| crystal | space group | system | method | remark | result |
|---|---|---|---|---|---|
| monoclinic Sc₃ZrO₆ | P2₁/m, no. 11 | As replacing O (site 2 of 6), on 1 of 24 sublattice sites | MACE-MPA-0 (machine-learned potential) | - | substitution energy 7.53 eV |
| tetragonal Au₂AsPO₈ | P-4, no. 81 | - | DD-RSH-CAM | - | calculated band gap 4.67 eV |
| monoclinic ordered Cd₀.₄Zn₀.₆Te₀.₄Se₀.₆ | Cm, no. 8 | - | HSE06 | - | calculated band gap 0.86 eV |
| Nb2Al3 | C2/m | (100) surface, 6.9 Å film | MS1 | doubtful: it includes the strain energy of another functional's geometry | surface energy 1.87 J/m² |
| La2OS2 | Cmc21 | (010) surface, 7.6 Å film | PBEsol | - | calculated smallest direct gap 2.087 eV |
| TaW5Mo2 | Pbam | - | r2SCAN+D3(BJ)-ATM | - | density of states within about 0.4 eV of the Fermi level 0.416 states/eV per atom |
| monoclinic CuAlSTe | Cc, no. 9 | (010) facet, 7.9 Å slab | HSE06 | - | calculated smallest direct gap 2.551 eV |
| CdI2-type SiS₂ | P-3m1, no. 164 | Fe replacing Si, on 1 of 9 sublattice sites | PBEsol+SOC | - | net spin moment of the cell 1.998 μB; largest spin moment on one atom 1.728 μB; largest orbital moment on one atom, in size 0.167 μB |
| rhombohedral BaMgS₂O₈ | R-3, no. 148 | Se replacing S, on 1 of 8 sublattice sites | PBEsol | - | substitution energy 3.58 eV |
| tetragonal ZrTiGe | I4/mmm, no. 139 | (001) facet, 22.3 Å slab | optB88-vdW | - | work function 2.93 eV |
| rhombohedral BiAsSe₃ | R3m, no. 160 | 2D form, layer number N = 1 | rVV10 | - | electron affinity 5.22 eV |
| orthorhombic TiWCoPt | Pmmm, no. 47 | Ir replacing Pt, on 1 of 8 sublattice sites | HSE06 | - | substitution energy 0.24 eV |
| monoclinic K₃LaF₆ | C2/m, no. 12 | (010) facet, 6.7 Å slab | HSE06 | - | surface energy 0.24 J/m² |
| tetragonal Cs₂N₃Cl | P4/mbm, no. 127 | - | HSE06 | - | calculated band gap 5.25 eV |
| trigonal AlSnO₃ | P-31m, no. 162 | (11-20) facet, 5.0 Å slab | HSE06 | doubtful: it includes the strain energy of another functional's geometry | surface energy 0.97 J/m² |
| triclinic Ir₃Zn₇ | P-1, no. 2 | - | r2SCAN | - | density of states within about 0.4 eV of the Fermi level 0.285 states/eV per atom |